| formula | case | functional | remark | result |
|---|---|---|---|---|
| monoclinic HfO2 | S-on-O substitution (S_O), mean over directions, uncharged defect, S relaxed away from the 3-coordinated O lattice site | HSE06 (partly with r2SCAN force constants) + T-matrix and Boltzmann transport | the same calculation in r2SCAN missed its lab check; the host's anharmonic force constants fit less well than usual | lattice thermal conductivity at 300 K for a defect concentration of 1 × 10¹⁷ cm⁻³ 13.1 W/(m·K); kL (300 K, defect conc. 1e18 cm⁻³) 13.0 W/(m·K); phonon thermal conductivity at 300 K and a defect density of 1 × 10¹⁹ cm⁻³ 12.8 W/(m·K); 300 K lattice thermal conductivity at a defect density of 1E20 cm-3 11.0 W/(m·K); lattice part of the thermal conductivity at 300 K with 1 × 10²¹ defects per cm³ 6.36 W/(m·K) |
| Σ21 (111) twist grain boundary in diamond-cubic Ge | - | r²SCAN | - | smallest Ge-Ge interatomic spacing 2.38 angstrom |